DFT results

orthorhombic ordered Ba<sub>0.5</sub>Ca<sub>0.5</sub>F<sub>2</sub> (Cmc2<sub>1</sub>) was studied in r2SCAN, where its calculated min. direct gap equals 7.137 eV.
Cd5OSe4 (I-4m2) was studied in HSE06, where its calculated min. direct gap equals 1.203 eV.
RbAg2H2F (I4/mmm, No. 139) (at the lattice parameters of RbK2H2F) was studied in HSE06, where its calculated min. direct gap equals 2.730 eV.
Within HSE06, B3GaP4 (P3m1) (remark: doubtful) is found to have a calculated min. direct gap of 1.564 eV.